| Formula | Symmetry | Method | Average volume per atom [A^3/atom] |
|---|---|---|---|
| Zn₃NiAg₄ | P4/mmm | r2SCAN+rVV10 | 14.8 |